Relaxed structures from a DFT study of these cases:
- an N dangling bond (backed by two Si) with Se in place of the N near the interface of Si4O5N2 on Si(001)
- an N dangling bond (backed by two Si) near the interface of Si4O5N2 on Si(001)

They can include metastable forms and reference structures, such as a clean host or a free molecule. Learned potentials proposed many of the starting structures, and made any amorphous part.

A periodic cell (H5N21O54SeSi154), relaxed in r2SCAN:
235
Lattice="11.5491 0 0 0 11.5491 0 -0.5436 -0.5228 28.8671" pbc="T T T"
O 10.881 7.301 0.125
O 0.387 11.344 0.304
O 3.293 11.328 0.337
Si 10.292 11.415 0.495
Si 9.27 3.84 0.559
O 5.129 6.008 0.597
Si 4.934 11.242 0.64
Si 2.123 3.545 0.712
Si 4.559 7.523 0.657
Si 5.123 3.248 0.872
Si 9.444 7.439 0.981
Si 2.257 7.58 1.018
Si 1.833 11.344 1.13
Si 9.547 1.785 1.807
O 5.53 8.055 1.853
Si 9.533 9.569 1.948
Si 5.442 5.219 2.044
Si 1.77 5.529 2.048
Si 5.463 1.43 2.172
Si 9.374 5.513 2.218
Si 1.803 1.805 2.269
Si 5.516 9.649 2.295
Si 1.804 9.414 2.383
Si 7.572 1.714 3.269
Si 11.319 1.844 3.43
Si 7.378 5.59 3.406
Si 11.382 5.559 3.442
Si 7.604 9.642 3.388
Si 3.632 5.559 3.521
Si 11.318 9.445 3.509
Si 3.672 1.709 3.657
Si 3.672 9.56 3.748
Si 7.487 3.644 4.736
Si 7.486 7.597 4.7
Si 7.571 -0.077 4.82
Si 11.337 7.497 4.821
Si 11.338 11.432 4.792
Si 3.685 3.681 4.925
Si 11.36 3.697 4.867
Si 3.684 7.51 4.885
Si 3.622 11.434 5.071
Si 9.39 7.528 6.141
Si 1.73 3.679 6.242
Si 5.634 3.668 6.219
Si 9.4 3.697 6.171
Si 1.72 7.531 6.194
Si 5.632 7.551 6.186
Si 5.647 11.419 6.226
Si 9.459 11.432 6.203
Si 1.645 11.425 6.263
Si 9.409 5.626 7.546
Si 1.695 9.469 7.545
Si 9.431 9.471 7.519
Si 1.712 1.776 7.616
Si 5.619 1.763 7.595
Si 9.444 1.788 7.575
Si 1.734 5.625 7.582
Si 5.642 5.623 7.555
Si 5.611 9.476 7.556
Si 3.672 1.752 8.92
Si 7.528 1.758 8.947
Si 3.691 5.633 8.916
Si 11.345 5.631 8.931
Si 3.641 9.495 8.873
Si 7.529 9.487 8.918
Si 11.346 9.482 8.912
Si 11.355 1.778 8.963
Si 7.525 5.629 8.954
Si -0.179 -0.162 10.316
Si 3.657 -0.167 10.284
Si 7.52 -0.159 10.324
Si -0.179 3.696 10.298
Si 3.682 3.677 10.26
Si 7.518 3.681 10.279
Si -0.178 7.585 10.28
Si 3.658 7.596 10.255
Si 7.528 7.581 10.286
Si 9.434 3.647 11.62
Si 1.77 3.662 11.636
Si 5.595 3.688 11.629
Si 9.46 7.608 11.635
Si 5.58 7.663 11.613
Si 1.763 -0.167 11.687
Si 5.562 -0.156 11.664
Si 9.454 -0.152 11.686
Si 1.748 7.562 11.657
Si 9.481 5.615 12.846
Si 5.538 5.699 12.848
Si 5.565 1.764 13.018
Si 1.759 5.59 12.964
Si 1.75 1.76 13.06
Si 9.447 1.765 13.059
Si 1.81 9.467 13.08
Si 5.617 9.529 13.112
Si 9.45 9.498 13.078
Si 7.516 5.781 14.044
Si -0.209 5.439 14.248
Si 3.699 5.679 14.311
Si -0.178 1.713 14.443
Si 7.485 1.734 14.382
Si 3.678 1.82 14.438
Si -0.146 9.425 14.396
Si 3.719 9.467 14.531
Si 7.558 9.635 14.517
Si 7.335 3.866 15.291
Si -0.117 7.368 15.519
Si 7.532 7.558 15.589
Si 3.622 3.815 15.75
Si -0.169 -0.235 15.809
Si 3.749 -0.09 15.82
Si -0.254 3.617 15.839
Si 3.743 7.48 15.875
Si 7.635 0 16.057
Si 9.079 3.868 16.749
Si 5.633 4.453 16.808
Si 9.495 7.097 16.764
Si 1.691 6.888 16.924
Si 1.762 0.177 17.028
H 1.738 1.676 17.039
Si 5.789 6.807 16.954
Si 1.715 4.377 17.068
Si 5.598 -0.022 17.314
N 9.299 5.442 17.403
Si 9.698 -0.03 17.474
O 8.32 2.771 17.786
O 1.375 7.867 18.215
O 5.388 10.122 18.202
N 5.671 1.353 18.444
O 6.056 3.964 18.355
N 9.788 7.651 18.401
O 10.27 1.123 18.526
O 2.007 3.709 18.549
O 6.297 6.988 18.511
O 9.483 10.25 18.464
Si 6.919 2.611 18.617
Si 9.724 6.023 18.933
Si 1.871 -0.05 19.364
O 11.16 5.456 19.436
Si 9.404 8.947 19.418
O 3.44 8.675 19.531
Si 4.449 9.948 19.54
N 3.585 -0.095 19.618
Si 1.833 8.385 19.671
Si 4.563 1.328 19.812
N 1.074 1.487 19.95
Si 7.16 7.075 19.885
Si 10.898 1.319 20.03
Si 1.948 3.04 20.03
N 7.818 8.679 20.016
O 7.424 2.331 20.119
N 8.513 5.946 20.114
N 1.215 9.994 20.058
N 3.505 2.532 20.586
O 1.404 7.103 20.655
O 7.575 -0.291 20.827
Si 0.481 5.714 20.79
O 10.397 9.025 20.754
O 5.425 9.711 20.805
O 10.634 -0.008 20.908
O 10.185 2.499 20.883
H 6.172 6.843 20.941
O 1.347 4.303 20.963
Si 7.027 9.754 21.071
Si -0.077 10.19 21.182
Si 7.073 1.201 21.252
N 5.391 1.171 21.368
Si 9.063 5.679 21.714
N 10.8 5.92 22.002
H 2.927 0.529 22.098
Si 3.9 1.625 22.096
O 8.721 4.182 22.186
Si 9.3 2.686 22.253
O 8.04 1.673 22.456
O 8.145 6.727 22.547
O 7.294 9.267 22.607
O 0.56 10.358 22.676
Si 7.215 7.805 23.302
O 5.628 7.408 23.384
O 10.218 2.46 23.554
O 3.942 2.057 23.673
H 1.357 4.822 23.716
Si 11.044 6.243 23.675
O 10.844 7.834 23.988
Si 1.022 10.89 24.166
N 0.924 5.528 24.298
O 2.53 -0.075 24.369
O 3.208 8.106 24.357
O 9.773 5.63 24.476
O 0.062 0.552 24.617
Se 7.097 4.389 24.737
Si 4.687 7.521 24.7
Si 3.57 1.046 24.936
Si 10.502 1.673 24.932
N 7.82 7.746 24.909
N 0.882 9.508 25.162
Si 8.444 6.117 25.262
Si 10.903 8.781 25.311
O 4.53 6.055 25.422
O 9.772 9.926 25.412
O 4.907 0.292 25.453
O 9.215 0.933 25.588
Si 2.188 8.509 25.578
N 5.371 8.629 25.824
O 11.036 2.774 25.975
Si 1.337 5.559 25.977
Si 7.051 8.838 26.033
N 7.266 10.562 26.036
O 2.971 1.926 26.158
Si 5.592 5.097 26.218
Si 8.897 11.031 26.233
O 1.802 7.085 26.261
O 2.425 4.449 26.431
Si 5.926 -0.072 26.679
O 10.841 7.889 26.653
O 2.959 9.379 26.688
N 4.982 3.657 26.906
N 8.838 6.133 26.913
N -0.024 5.25 26.996
Si 3.308 3.245 27.076
Si 4.457 9.098 27.19
O 6.473 1.307 27.338
Si -0.435 3.615 27.344
O 6.267 6 27.393
Si 10.428 6.503 27.392
O 7.439 8.357 27.541
O 9.23 11.018 27.825
Si 7.599 6.766 27.922
N 5.101 10.534 27.902
Si 6.014 2.737 27.991
O 9.789 3.582 28.237
O 4.389 7.872 28.227
O 0.636 2.843 28.265
H 1.177 7.299 28.537
O 7.343 3.463 28.56
N 3.108 2.938 28.785

A periodic cell (H5N21O54SeSi154, charge +1, net moment 1 μB), relaxed in r2SCAN:
235
Lattice="11.5491 0 0 0 11.5491 0 -0.5436 -0.5228 28.8671" pbc="T T T"
O 10.886 7.297 0.115
O 0.392 11.339 0.309
O 3.299 11.326 0.344
Si 9.274 3.838 0.543
Si 10.294 11.413 0.482
O 5.136 6.002 0.593
Si 4.57 7.518 0.645
Si 4.944 11.242 0.626
Si 2.128 3.538 0.696
Si 5.127 3.241 0.854
Si 9.447 7.433 0.964
Si 2.266 7.574 1.004
Si 1.838 11.341 1.126
Si 9.551 1.783 1.801
O 5.539 8.053 1.845
Si 9.534 9.563 1.94
Si 5.45 5.211 2.036
Si 1.777 5.524 2.044
Si 5.473 1.429 2.167
Si 9.38 5.51 2.208
Si 1.806 1.805 2.27
Si 5.522 9.643 2.293
Si 1.808 9.401 2.38
Si 7.58 1.71 3.262
Si 11.322 1.842 3.423
Si 7.386 5.583 3.397
Si 11.387 5.553 3.431
Si 7.61 9.639 3.384
Si 3.639 5.548 3.511
Si 11.318 9.445 3.498
Si 3.68 1.704 3.646
Si 3.673 9.552 3.742
Si 7.494 3.641 4.731
Si 7.493 7.592 4.692
Si 7.578 -0.08 4.816
Si 11.346 7.493 4.812
Si 11.344 11.427 4.788
Si 3.69 3.674 4.922
Si 11.365 3.695 4.863
Si 3.692 7.499 4.88
Si 3.63 11.424 5.066
Si 9.396 7.525 6.13
Si 1.736 3.674 6.235
Si 5.641 3.663 6.211
Si 9.406 3.693 6.164
Si 1.726 7.528 6.183
Si 5.64 7.547 6.177
Si 5.655 11.416 6.22
Si 9.463 11.43 6.198
Si 1.65 11.423 6.256
Si 5.645 5.618 7.545
Si 9.418 5.624 7.536
Si 1.707 9.464 7.538
Si 5.619 9.471 7.548
Si 9.44 9.467 7.509
Si 1.72 1.773 7.61
Si 5.625 1.76 7.589
Si 9.452 1.786 7.568
Si 1.741 5.621 7.573
Si 3.679 1.749 8.913
Si 7.536 1.754 8.938
Si 3.697 5.631 8.906
Si 7.533 5.628 8.941
Si 11.352 5.63 8.919
Si 3.651 9.491 8.865
Si 7.536 9.484 8.908
Si 11.352 9.479 8.9
Si 11.361 1.775 8.954
Si 3.687 3.675 10.248
Si 3.666 7.591 10.245
Si -0.168 -0.165 10.304
Si 3.666 -0.17 10.275
Si 7.529 -0.162 10.312
Si -0.169 3.695 10.284
Si 7.525 3.68 10.265
Si -0.168 7.582 10.267
Si 7.535 7.577 10.273
Si 9.442 3.645 11.606
Si 1.777 3.66 11.626
Si 5.602 3.687 11.617
Si 1.755 7.562 11.647
Si 9.467 7.607 11.621
Si 5.589 7.661 11.602
Si 1.77 -0.17 11.678
Si 5.572 -0.159 11.654
Si 9.462 -0.155 11.672
Si 9.49 5.613 12.83
Si 5.543 5.696 12.835
Si 1.768 5.589 12.949
Si 1.759 1.758 13.046
Si 5.574 1.763 13.004
Si 9.457 1.761 13.042
Si 1.819 9.464 13.069
Si 5.626 9.526 13.1
Si 9.459 9.496 13.063
Si 7.524 5.779 14.032
Si -0.201 5.437 14.237
Si 3.705 5.678 14.302
Si -0.17 1.71 14.432
Si 7.495 1.731 14.369
Si 3.686 1.817 14.427
Si -0.14 9.423 14.385
Si 3.728 9.467 14.521
Si 7.567 9.634 14.505
Si 7.342 3.864 15.275
Si -0.107 7.365 15.507
Si 7.54 7.557 15.574
Si 3.631 3.812 15.736
Si -0.159 -0.237 15.796
Si 3.757 -0.092 15.808
Si -0.243 3.616 15.824
Si 3.752 7.48 15.863
Si 7.643 -0.002 16.044
Si 9.086 3.866 16.739
Si 5.643 4.452 16.796
Si 9.503 7.094 16.755
Si 5.799 6.808 16.945
Si 1.699 6.888 16.916
Si 1.769 0.176 17.019
H 1.742 1.674 17.019
Si 1.725 4.376 17.06
Si 5.605 -0.023 17.305
N 9.308 5.438 17.389
Si 9.709 -0.032 17.466
O 8.327 2.767 17.768
O 1.381 7.869 18.201
O 5.396 10.12 18.186
O 6.069 3.963 18.338
N 5.678 1.353 18.429
N 9.794 7.648 18.387
O 9.49 10.245 18.447
O 10.28 1.123 18.513
O 2.017 3.703 18.534
O 6.309 6.986 18.497
Si 6.928 2.607 18.606
Si 9.731 6.02 18.924
Si 1.88 -0.051 19.358
O 11.169 5.455 19.421
Si 9.412 8.944 19.407
O 3.448 8.672 19.514
Si 4.458 9.945 19.528
N 3.595 -0.097 19.602
Si 1.842 8.384 19.66
Si 4.572 1.327 19.802
N 1.083 1.485 19.937
Si 7.167 7.073 19.876
Si 10.906 1.317 20.021
Si 1.957 3.038 20.021
N 7.825 8.677 20.004
N 1.224 9.993 20.047
O 7.435 2.326 20.105
N 8.52 5.942 20.102
N 3.514 2.53 20.574
O 1.412 7.101 20.64
O 10.406 9.021 20.739
O 7.585 -0.294 20.813
Si 0.488 5.712 20.777
O 5.434 9.708 20.791
O 10.641 -0.012 20.894
O 10.194 2.498 20.871
O 1.355 4.302 20.948
H 6.176 6.839 20.926
Si 7.035 9.752 21.06
Si 7.083 1.198 21.241
Si -0.07 10.187 21.171
N 5.401 1.169 21.355
Si 9.07 5.676 21.703
N 10.807 5.918 21.989
H 2.937 0.526 22.085
Si 3.91 1.622 22.086
Si 9.308 2.684 22.242
O 8.728 4.179 22.175
O 8.049 1.67 22.444
O 8.151 6.723 22.536
O 7.301 9.264 22.596
O 0.566 10.354 22.665
Si 7.221 7.802 23.29
O 5.634 7.406 23.374
O 10.227 2.457 23.543
O 3.952 2.053 23.663
H 1.378 4.831 23.702
Si 11.051 6.239 23.663
O 10.849 7.829 23.978
Si 1.028 10.885 24.154
N 0.931 5.524 24.289
O 3.213 8.104 24.35
O 2.537 -0.081 24.358
O 9.781 5.625 24.467
O 0.069 0.546 24.608
Se 7.104 4.383 24.727
Si 4.692 7.518 24.688
Si 3.576 1.039 24.922
Si 10.509 1.669 24.918
N 7.826 7.741 24.898
Si 8.451 6.113 25.248
N 0.887 9.504 25.153
Si 10.909 8.777 25.3
O 4.912 0.287 25.447
O 4.535 6.052 25.413
O 9.777 9.921 25.404
O 9.222 0.931 25.579
Si 2.192 8.505 25.57
N 5.377 8.625 25.815
O 11.045 2.768 25.965
Si 1.343 5.557 25.966
Si 7.058 8.833 26.021
N 7.273 10.557 26.029
O 2.977 1.919 26.148
Si 5.598 5.094 26.204
Si 8.904 11.029 26.219
O 1.809 7.081 26.257
O 2.429 4.445 26.426
O 10.847 7.887 26.646
Si 5.934 -0.076 26.666
O 2.963 9.374 26.684
N 4.986 3.654 26.897
N 8.843 6.128 26.902
N -0.018 5.247 26.988
Si 3.314 3.24 27.058
Si 4.464 9.094 27.177
O 6.482 1.302 27.331
Si -0.432 3.612 27.329
O 6.27 5.992 27.387
Si 10.432 6.5 27.379
O 7.443 8.353 27.532
O 9.239 11.017 27.815
Si 7.602 6.761 27.905
N 5.106 10.531 27.895
Si 6.019 2.733 27.973
O 9.791 3.577 28.225
O 4.399 7.874 28.224
O 0.633 2.838 28.261
H 1.179 7.295 28.527
O 7.343 3.46 28.558
N 3.112 2.93 28.775

A periodic cell (H5N21O54SeSi154), relaxed in HSE06:
235
Lattice="11.5491 0 0 0 11.5491 0 -0.5436 -0.5228 28.8671" pbc="T T T"
O 10.889 7.286 0.109
O 0.388 11.34 0.318
O 3.295 11.317 0.344
Si 10.296 11.408 0.506
Si 9.28 3.823 0.555
O 5.138 6.011 0.608
Si 4.934 11.233 0.636
Si 2.135 3.546 0.707
Si 4.567 7.522 0.67
Si 5.121 3.253 0.866
Si 9.457 7.429 0.964
Si 2.266 7.57 1.035
Si 1.837 11.339 1.135
Si 9.558 1.778 1.815
O 5.536 8.055 1.864
Si 9.545 9.558 1.948
Si 5.446 5.218 2.049
Si 1.784 5.519 2.059
Si 5.465 1.429 2.162
Si 9.382 5.505 2.208
Si 1.816 1.804 2.266
Si 5.522 9.648 2.298
Si 1.81 9.409 2.389
Si 7.577 1.709 3.263
Si 11.332 1.841 3.43
Si 7.389 5.584 3.404
Si 11.388 5.552 3.44
Si 7.613 9.636 3.384
Si 3.641 5.556 3.527
Si 11.324 9.439 3.512
Si 3.682 1.706 3.654
Si 3.679 9.558 3.75
Si 7.496 3.637 4.732
Si 7.495 7.593 4.695
Si 7.58 -0.081 4.814
Si 11.345 7.49 4.818
Si 11.348 11.429 4.787
Si 3.696 3.676 4.924
Si 11.369 3.693 4.865
Si 3.693 7.508 4.885
Si 3.631 11.433 5.069
Si 9.398 7.523 6.136
Si 1.74 3.675 6.238
Si 5.646 3.664 6.215
Si 9.408 3.691 6.166
Si 1.728 7.527 6.189
Si 5.642 7.547 6.182
Si 5.658 11.415 6.219
Si 9.468 11.43 6.196
Si 1.652 11.422 6.258
Si 5.651 5.619 7.548
Si 9.417 5.622 7.539
Si 1.704 9.465 7.537
Si 5.622 9.473 7.549
Si 9.44 9.468 7.509
Si 1.72 1.772 7.609
Si 5.63 1.758 7.588
Si 9.453 1.783 7.568
Si 1.743 5.621 7.576
Si 3.681 1.747 8.91
Si 7.539 1.753 8.939
Si 3.7 5.63 8.907
Si 7.535 5.627 8.945
Si 11.354 5.628 8.921
Si 3.651 9.491 8.862
Si 7.539 9.485 8.909
Si 11.354 9.479 8.901
Si 11.364 1.775 8.955
Si 3.691 3.673 10.247
Si 3.666 7.594 10.243
Si -0.17 -0.165 10.305
Si 3.666 -0.171 10.273
Si 7.53 -0.164 10.315
Si -0.169 3.694 10.286
Si 7.528 3.678 10.267
Si -0.169 7.583 10.267
Si 7.537 7.579 10.275
Si 9.444 3.644 11.606
Si 1.78 3.659 11.621
Si 5.605 3.683 11.614
Si 1.756 7.561 11.643
Si 9.469 7.607 11.621
Si 5.589 7.662 11.598
Si 1.772 -0.171 11.676
Si 5.572 -0.16 11.652
Si 9.463 -0.155 11.675
Si 9.493 5.614 12.828
Si 5.547 5.694 12.826
Si 1.769 5.588 12.947
Si 1.759 1.759 13.044
Si 5.575 1.76 13.002
Si 9.456 1.764 13.043
Si 1.817 9.464 13.067
Si 5.627 9.525 13.099
Si 9.458 9.496 13.065
Si 7.524 5.779 14.019
Si -0.199 5.439 14.231
Si 3.711 5.675 14.289
Si -0.169 1.715 14.426
Si 7.494 1.731 14.364
Si 3.687 1.817 14.419
Si -0.138 9.423 14.383
Si 3.727 9.462 14.515
Si 7.566 9.633 14.503
Si 7.346 3.867 15.267
Si -0.107 7.365 15.506
Si 7.542 7.549 15.564
Si 3.632 3.813 15.726
Si -0.163 -0.231 15.79
Si 3.753 -0.093 15.799
Si -0.246 3.621 15.818
Si 3.759 7.47 15.851
Si 7.638 -0.001 16.04
Si 9.085 3.869 16.73
Si 9.5 7.086 16.745
Si 5.643 4.451 16.779
Si 5.805 6.801 16.935
Si 1.709 6.88 16.899
Si 1.767 0.191 17.003
H 1.744 1.691 16.995
Si 1.726 4.375 17.043
Si 5.596 -0.019 17.296
N 9.309 5.437 17.393
Si 9.704 -0.029 17.455
O 8.318 2.764 17.751
O 1.409 7.854 18.195
O 5.388 10.131 18.184
O 6.06 3.956 18.322
N 5.668 1.357 18.418
N 9.781 7.651 18.377
O 9.487 10.245 18.432
O 10.272 1.117 18.515
O 2.012 3.71 18.525
O 6.318 6.987 18.488
Si 6.921 2.606 18.587
Si 9.727 6.028 18.92
Si 1.877 -0.043 19.339
O 11.162 5.471 19.427
Si 9.411 8.951 19.394
O 3.453 8.682 19.521
Si 4.456 9.958 19.524
N 3.59 -0.088 19.594
Si 1.85 8.385 19.649
Si 4.566 1.334 19.789
N 1.08 1.492 19.924
Si 7.173 7.083 19.866
Si 10.906 1.314 20.015
Si 1.952 3.046 20.007
N 7.828 8.687 20.001
N 1.229 9.995 20.029
O 7.43 2.32 20.084
N 8.523 5.956 20.105
N 3.506 2.532 20.566
O 1.414 7.11 20.636
O 10.413 9.028 20.718
O 7.579 -0.291 20.832
Si 0.488 5.724 20.773
O 5.433 9.721 20.784
O 10.656 -0.015 20.888
O 10.194 2.481 20.882
O 1.353 4.312 20.935
H 6.178 6.855 20.918
Si 7.031 9.754 21.059
Si 7.074 1.206 21.228
Si -0.058 10.185 21.157
N 5.394 1.182 21.337
Si 9.074 5.685 21.704
N 10.81 5.933 21.99
H 2.938 0.52 22.073
Si 3.904 1.621 22.072
Si 9.304 2.681 22.244
O 8.748 4.183 22.168
O 8.029 1.69 22.433
O 8.142 6.718 22.538
O 7.288 9.254 22.59
O 0.576 10.347 22.653
Si 7.211 7.797 23.289
O 5.626 7.403 23.377
O 3.955 2.043 23.649
O 10.201 2.44 23.556
H 1.401 4.871 23.686
Si 11.047 6.246 23.666
O 10.844 7.832 23.988
Si 1.026 10.879 24.145
O 2.525 -0.066 24.349
N 0.92 5.522 24.29
O 3.216 8.089 24.355
O 9.772 5.632 24.456
O 0.053 0.529 24.594
Se 7.105 4.393 24.725
Si 4.695 7.512 24.699
Si 3.578 1.04 24.916
Si 10.501 1.651 24.928
N 7.813 7.743 24.896
N 0.892 9.497 25.144
Si 8.448 6.121 25.244
Si 10.913 8.773 25.312
O 4.903 0.272 25.441
O 4.549 6.048 25.419
O 9.777 9.906 25.439
O 9.223 0.91 25.595
Si 2.193 8.492 25.57
N 5.371 8.62 25.825
O 11.041 2.742 25.978
Si 1.339 5.547 25.965
Si 7.05 8.83 26.027
N 7.266 10.553 26.041
O 2.995 1.93 26.137
Si 5.609 5.093 26.214
Si 8.899 11.016 26.248
O 1.808 7.069 26.253
O 2.43 4.44 26.416
O 10.867 7.874 26.648
Si 5.917 -0.085 26.671
O 2.961 9.357 26.684
N 4.994 3.657 26.902
N 8.85 6.136 26.892
N -0.023 5.232 26.977
Si 3.32 3.245 27.062
Si 4.457 9.085 27.192
O 6.45 1.296 27.331
Si -0.434 3.598 27.336
O 6.287 5.986 27.392
Si 10.438 6.491 27.378
O 7.443 8.347 27.53
O 9.227 11.01 27.839
Si 7.615 6.76 27.906
N 5.094 10.524 27.898
Si 6.013 2.728 27.987
O 9.792 3.57 28.23
O 4.39 7.873 28.242
O 0.637 2.848 28.272
O 7.351 3.425 28.566
H 1.19 7.272 28.55
N 3.113 2.941 28.772
